Within DFT-HSE06, Cd2OS (P3m1, No. 156) (at 1 GPa) (remark: without LO-TO splitting) is found to have a highest phonon wavenumber at q = 0 (without LO–TO splitting) of 429 cm-1.
RbK2NaBr4 (P2/m, No. 10) was studied in DFT-HSE06, where its formation energy equals -1.86 eV atom⁻¹.
Within DFT-HSE06, Ba4CuAuO4Cl2 (C2/m, No. 12) is found to have an atomic volume of 25.6 Å³/atom.
Within DFT-PBEsol, CMo2 (P-3m1) (+0.75% biaxial strain in the (10-10) plane) (remark: without LO-TO splitting) is found to have a highest phonon wavenumber at q = 0 (without LO–TO splitting) of 625 cm-1.